Calculated properties

low-cristobalite SiO2(101) (single-silanol coverage: 4.9 nm⁻²), band of the bend of OH bonded to Si (mixed with the Si-O stretch of OH bonded to Si; motion of the slab's own bonds; one mode per cell) at the reacting site before the step O-H* + Hf(MeCp)2Me(OMe) → O-Hf(MeCp)2(OMe)* + CH4, A_cell = 1.6 nm²
functional: PBEsol
remark: not checked against measurements; rough, from few k-points
infrared intensity (per cell, summed over both in-plane directions): 110 km/mol

clean (0001) face of α-phase Al2O3, band of the symmetric N-C stretch of CH3 bonded to N (the lower in wavenumber of 2 such; one mode per cell) at the reacting site after the step SiMe2(NMe2)2 → SiMe2(NMe2)* + NMe2*, A_cell = 1.4 nm²
functional: PBEsol
remark: not checked against measurements; other bonds also changed, which the equation doesn't show; the product may have lower forms; rough, from few k-points
infrared intensity (per cell, summed over both in-plane directions): 7.0 km/mol

uncovered GaN(10-10), band of the skeletal bend at N bonded to two C, Ga and Hf (mixed with the skeletal bend at Ga bonded to four N; one mode per cell) at the reacting site after the step Hf(NMe2)4 → Hf(NMe2)3* + NMe2*, A_cell = 1.0 nm²
functional: PBEsol
remark: not checked against measurements; the product may have lower forms
infrared intensity (per cell, field normal to the surface): 0.2 km/mol

(110) face of zinc-blende ZnS covered with one H2S per outermost zinc atom, with one in three molecules dissociated into SH and H, band of the free S-H stretch of hydrogen-bonded SH2 bonded to Zn (mixed with the S-H stretch of SH bonded to Zn; one mode per cell), A_cell = 1.2 nm²
functional: PBEsol
remark: not checked against measurements; rough, from few k-points
infrared intensity (per cell, summed over both in-plane directions): 16 km/mol

hexagonal La2O3(0001) hydroxylated to 10.0 OH groups per nm², band of the symmetric La-O stretch of OH bonded to Hf and two La (one mode per cell) at the reacting site after the step O-H* + O-HfCl3* → (O)2HfCl2* + HCl (earlier: HfCl4 binds at O-H and loses Cl as HCl), A_cell = 1.2 nm²
functional: rev-vdW-DF2
remark: not checked against measurements; one of several forms of this termination; the product may have lower forms; less sure, as it couples to atoms that were held
infrared intensity (per cell, field normal to the surface): 1.8 km/mol

OH-terminated amorphous InGaZnO4 (6.9 OH nm⁻²), band of the bend of OH bonded to Ga and In (one mode per cell) at the reacting site before the step O-H* + TiCl4 → O-TiCl3* + HCl, A_cell = 1.2 nm²
functional: rev-vdW-DF2
remark: not checked against measurements; one small patch, and a learned potential made the glass
infrared intensity (per cell, field normal to the surface): 6.6 km/mol

bare ruthenium (0001) substrate, band of the Si-Cl stretch of Cl bonded to Si (mixed with the symmetric Ru-Si stretch of Si bonded to Cl and three Ru; one mode per cell) at the reacting site before the step SiH2Cl* → SiH2* + Cl* (earlier: SiH2Cl2 dissociates at its bond to Cl), A_cell = 1.0 nm²
functional: PBEsol
remark: not checked against measurements; two H had left the Si atom beforehand, which the equation doesn't show
infrared intensity (per cell, field normal to the surface): 76 km/mol

silicon (001) (clean, 2x1 reconstruction), band of the bend of SiH bonded to B, two Si and Sn (2 modes per cell) at the reacting site after the step BH3(g) → BH2* + H* (at the two atoms of one dimer (bare Si and bare Sn)), A_cell = 2.4 nm²
functional: PBEsol
remark: not checked against measurements; the product may have lower forms
infrared intensity (per cell, field normal to the surface): 1.5 km/mol

hydroxylated (-111) surface of monoclinic HfO2 with 2.3 terminal OH/nm² and 2.3 bridging OH/nm², band of the bend of CH bonded to two C and Ru (mixed with the C-C stretch of CH bonded to two C and Ru; the 4th highest in wavenumber of 6 such; 2 modes per cell) at the reacting site after the step O-H* + RuCp2 → O-Ru(C5H5)* + CpH, A_cell = 1.3 nm²
functional: PBEsol
remark: not checked against measurements; the product may have lower forms; rough, from few k-points
infrared intensity (per cell, summed over both in-plane directions): 56 km/mol

Ge(110) slab with H atoms on the remaining surface sites, band of the twist of SiH2 bonded to C and Ge (mixed with the rock of CH3 bonded to Si; one mode per cell) at the reacting site after the step SiH3CH3(g) → SiH2CH3* + H* (at two bonded surface atoms (bare Ge and bare Ge)), A_cell = 1.4 nm²
functional: r²SCAN+rVV10
remark: not checked against measurements; the product may have lower forms
infrared intensity (per cell, field normal to the surface): 0.4 km/mol

β-Si3N4(0001) functionalized with NH2 at 6.0/nm² and NH at 6.0/nm², band of the symmetric N-H stretch of hydrogen-bonded NH2 bonded to Ru and Si (one mode per cell) at the reacting site after the step Ru(dmbd)(CO)3 → Ru(dmbd)(CO)2* + CO (dmbd = 2,3-dimethylbutadiene), A_cell = 1.5 nm²
functional: PBEsol
remark: not checked against measurements; the product may have lower forms
infrared intensity (per cell, field normal to the surface): 24 km/mol

AlN(10-10) passivated with one NH2 group on every outermost Al and one H atom on every outermost N, band of the bend of NH bonded to three Al (the highest in wavenumber of 4 such; one mode per cell) at the reacting site before the step N-H* + N-Hf(NH2)3* → (N)2Hf(NH2)2* + NH3 (earlier: HfCl4 binds at N-H and loses Cl as HCl, then NH3 replaces the grafted group's Cl with NH2, releasing HCl (three times)), A_cell = 0.9 nm²
functional: r²SCAN+rVV10
remark: not checked against measurements
infrared intensity (per cell, field normal to the surface): 0.0 km/mol